Simulation summary

formula & space group & method & calculated band gap [eV] \\
\hline
LiCuSe & P$\bar{6}$m2 & DFT-HSE06 & 0.96 \\